DD-r²SCANH predicts that AgMg2GaS4 in I-42m (on the lattice of AgCd2GaS4) has a theoretical bandgap energy of 3.80 eV.

DFT (PBEsol) predicts that Li5Pd in P-62m has a theoretical bandgap energy of 0.00 eV.

optB86b-vdW gives Ti2WIn in P4/mmm (+3% uniaxial strain along [110]) a theoretical bandgap energy of 0.00 eV.

r²SCAN+D3(BJ) predicts that RbLiZnO2 in I-4m2 has a theoretical bandgap energy of 2.95 eV.